Simulation summary

Calculations on NdCuS₂ in P2₁/c, #14 with DFT (r2SCAN) yield an electron effective mass for density of states calculations of 0.52 m_e, an effective density of states in the conduction band at 300 K of 9.3e+18 per cm³, a gap to the next-higher conduction band of 0.86 eV, a mh* of 0.72 m_e, a hole DOS mass mdh of 0.93 m_e and a VB effective density of states at 300 K of 2.3e+19 per cm³.

Calculations on LiUI6 in C2 with r2SCAN+rVV10 yield a shortest Li–I bond length of 2.85 angstrom and a shortest U–I bond length of 2.90 angstrom.